Computed values

Ni5Pt3 (space group I-4m2, #119) / r2SCAN / near-Fermi-level density of states (DOS, window half-width ≈ 0.2 eV): 1.136 states/eV per atom / spin polarization ratio near the Fermi energy: -81.31 % / largest on-site spin moment: 0.882 Bohr magnetons
LaFeCo (space group Imma) / PBEsol (remark: doubtful: it relaxed to a cell whose proportions differ from the given one's by over 8%) / atomic volume: 15.8 Å³ per atom
Zn3Lu2Si (space group Fmmm, #69) / r2SCAN / atomic volume: 18.2 Å³ per atom
Sn2ReMnNd2 (space group P-4m2, #115), at 4.5 GPa / MACE-MPA-0 (machine-learned potential) (remark: doubtful: it relaxed to a cell whose proportions differ from the given one's by over 8%) / atomic volume: 22.6 Å³ per atom
Pt4Na2SeS5 (space group Cm, #8) / evGW0@r2SCAN / theoretical band gap Eg: 1.84 eV
Ga4P2AsSb (space group P3m1, #156) / SevenNet-l3i5 (machine-learned potential) / formation energy from the elements: -0.28 eV atom⁻¹
Cu2SiSe3 (space group P21/c) / PBEsol / average electron effective mass: 0.12 mₑ
SnMnCl6 (space group P312, #149) / HSE06 (remark: not the ground state) / largest on-site spin moment: 4.543 Bohr magnetons
MnMg7O8 (space group P4/mmm, #123), -0.5% uniaxial strain along [110] / PBEsol / reflectivity R(λ = 589 nm): 9.358 % / real refractive index (589 nm): 1.881 / imaginary refractive index (589 nm): 0.002 / real refractive index (193 nm): 2.005 / imaginary refractive index (193 nm): 0.490
Pb2CaSrTe4 (space group Cmmm, #65) / HSEsol (remark: doubtful: it includes the strain energy of another functional's geometry) / relative energy E_rel (reference: P2/m ordering): -24.65 meV/atom
AuCu2Al3 (space group P4/mmm) / optB88-vdW / near-Fermi-level density of states (DOS, window half-width ≈ 0.2 eV): 0.246 states/eV per atom
Ag2BeGeTe3S (space group P1, #1) / MACE-MPA-0 (machine-learned potential) / bulk modulus: 43 GPa
AgNa2F3 (space group P-3m1, #164) / PET-MAD-S 1.6+D3(BJ) (machine-learned potential) (remark: without LO-TO splitting) / highest-frequency Γ mode without LO–TO splitting: 384 1/cm
In4PdIrBa2 (space group Amm2, #38) / PBEsol / near-Fermi-level density of states (DOS, window half-width ≈ 0.2 eV): 0.436 states/eV per atom
Fe2Ta2LaSr3O12 (space group P1, #1), spins alternating (001) planes / HSE06 / theoretical band gap Eg: 0.00 eV
alpha-Na2CO3, -0.5% biaxial strain in the (0001) plane / PBEsol / energy difference ΔE with respect to the unstrained lattice: 0.270 meV/atom / mean in-plane stress σ∥ (positive = tensile): -0.647 GPa